According to RPBE//rev-vdW-DF2, the reaction cyclo[CH2CH2CH2CH2CH2]* → cyclo[CH2CH2CH2CH2CH]* + H* on Ru(10-11) (remark: the reactant is unbound in this method, so this means little) has an activation barrier from the adsorbed reactant of 0.71 eV. At the r2SCAN+rVV10//rev-vdW-DF2 level, the H-transfer step from adsorbed H2O2 to the Cu(111) surface, H2O2* → OOH* + H* (remark: the same calculation in rev-vdW-DF2 missed its lab check; a lower path, on which other bonds change too, may exist) shows an activation barrier from the adsorbed reactant of 0.79 eV and an energy of the transition state relative to the gas-phase reactant of 0.25 eV.